Calculated properties

zinc-blende mercury(II) selenide (space group #216), substitutional boron impurity at the mercury site (B(Hg)), doped with 12.5% boron | hybrid DFT (HSE06) | calculated energy gap between occupied and unoccupied states 0.000 eV
GaInBAs₃ (space group #1), neutral missing indium atom (v(In)) (site 2 of 2), simulation box of 24 atoms | AM05 | calculated energy gap between occupied and unoccupied states 0.000 eV
SnSi₃ (space group #115), substitutional gallium impurity at the tin site (Ga(Sn)) (site 2 of 2), substitution level 1/6 | hybrid DFT (HSE06) | calculated energy gap between occupied and unoccupied states 0.000 eV
SnTiZrS₆ (space group #156), substitutional tantalum impurity at the titanium site (Ta(Ti)), substitution level 1/4 | HSE06+D3(BJ) | calculated energy gap between occupied and unoccupied states 0.000 eV | maximum local spin moment 0.287 μ_B
TiZrGe₂O₈ (space group #8), neutral missing germanium atom (v(Ge)) (6-fold site), simulation box of 36 atoms | DD-r2SCANH | calculated energy gap between occupied and unoccupied states 1.639 eV | net spin magnetization integrated over the cell 4 μ_B | maximum local spin moment 0.931 μ_B
wadsleyite (dimagnesium silicate) (space group #74), substitutional sodium impurity at the magnesium site (Na(Mg)) (site 1 of 3), substitution level 1/8 | DD-r2SCANH | calculated energy gap between occupied and unoccupied states 0.000 eV | net spin magnetization integrated over the cell 1 μ_B | maximum local spin moment 0.372 μ_B
ZrSe2 (space group P63/mmc) | r2SCAN+D3(BJ) | calculated energy gap between occupied and unoccupied states 0.179 eV
NbCoSr₂O₆ (space group #225), neutral strontium-on-niobium antisite (Sr(Nb)), simulation box of 40 atoms | DFT (r2SCAN) | calculated energy gap between occupied and unoccupied states 0.136 eV